According to mBEEF, GaNbO4 in C2/m (+4.5% biaxial strain in the (001) plane) has a calculated smallest valence-to-conduction band gap at the same k-point of 3.942 eV.

At the optB86b-vdW level, ZrVW in Imma shows a formation energy of -0.09 eV per atom.

At the DFT (PBEsol) level, HfMoSn2S8 in C2/m (-0.8% biaxial strain in the (001) plane) shows a calculated band-gap energy of 0.00 eV.

According to HSE06 hybrid DFT, ScSiGe in Cmcm has a V/N of 17.6 Å³/atom.

According to PET-OMat-S (machine-learned potential), RbCd4P2Bi in R-3m has an elastic modulus C44 of 11.93 GPa, a Voigt-Reuss-Hill Poisson ratio ν_VRH of 0.286, a longitudinal sound velocity vl (polycrystalline) of 2.981 km/s, a transverse acoustic velocity vT in polycrystalline form of 1.632 km/s and a Debye temperature from elastic constants of 175.3 K.

At the HSE06 hybrid DFT level, PbSnBeSe3 in P21/m shows a calculated band-gap energy of 0.99 eV.

At the mTASK level, N-Nb2O5 (+3% biaxial strain in the (100) plane) shows a direction-averaged hole mass mh (harmonic mean) of 8.162 m₀.

Experiment gives unstrained ZnSiAs2 (I-42d) a smallest direct gap of 2.12 eV (300 K, reflectance spectra). According to r2SCAN meta-GGA, chalcopyrite ZnSiAs2 in I-42d (+1.2% uniaxial strain along [001]) has a calculated smallest valence-to-conduction band gap at the same k-point of 1.547 eV.